Computed values

With DFT (r2SCAN), we obtain for Sn [C2/m] a magnetic moment per atom of 0.0 μB/atom.
Calculations on wurtzite MgSe [P63mc] with derived from G₀W₀@HSE06 yield a ΔEg (G₀W₀ − HSE06) of 1.09 eV.
Calculations on La₅Cu₃O₁₁ [P4/mmm] with DFT (PBE) yield an E_form of -2.4 eV per atom.
Calculations on LuNbO₄ [P4/nbm] with r²SCAN+U yield a density of 7.86 g/cm^3 and a decomposition energy ΔEd (compound minus competing phases) of 12 meV atom⁻¹.
Calculations on CaRh2Si2 [I4/mmm] with DFT (r2SCAN) yield a magnetic moment per atom of 0.0 μB/atom.
With hybrid DFT (HSE06), we obtain for B2 RbF a theoretical direct band gap of 8.61 eV. In the lab, RbF (Fm-3m) shows a band gap of 10.4 eV.
Calculations on MgMnO₂ [C2/c] with r²SCAN+U yield an E_form of -2.5 eV per atom.
With hybrid DFT (HSE06), we obtain for SrCdBiH [P3m1] a theoretical Eg of 1.0 eV.
Calculations on VS4 [C2/c] with r²SCAN+rVV10 yield a magnetic moment per atom of 0.0 μB/atom.
With a test of r²SCAN+rVV10's magnetic order (no splitting calculated), we obtain for MgMn₃Te₄ [P4̄m2] an average altermagnetic splitting ⟨ΔE⟩ from HSE06 of 0.000 eV.
With hybrid DFT (HSE06), we obtain for AcSn₂Br₇ [Cmc2₁] a theoretical Eg of 3.8 eV.
With the RPA on formation and cohesion (on PBEsol's orbitals), we obtain for AuAl [Pnma] an energy of formation from the elements within the RPA of -0.41 eV per atom and a cohesive energy in the random-phase approximation of 3.62 eV per atom. In the lab, AuAl (phase not stated) shows a formation enthalpy of -77.4 kJ/mol (assumed ordered).
With DFT (r2SCAN), we obtain for Ru₂B₉N₉ [R3m] (remark: the magnetic order is undecided) a magnetic moment per atom of 0.0 μB/atom.
Calculations on hexagonal Rb₂MnF₆ with DFT (PBE) yield a theoretical Eg of 2.7 eV.
Calculations on YIr2In [Fm-3m] with DFT (r2SCAN) yield an E_form of -0.6 eV per atom.
Calculations on ScCrRh₆C [F4̄3m] with DFT (PBE) yield a cell volume per atom of 14 Å3/atom.